La2ScAlO6 [Fm-3m] by PBE (remark: doubtful: it includes the strain energy of another functional's geometry) → formation energy -3.4 eV per atom
Sc3In2AlN6 [P3m1], (0001) in-plane biaxial strain of +0.75% by PBEsol → V/N 11 Å³ per atom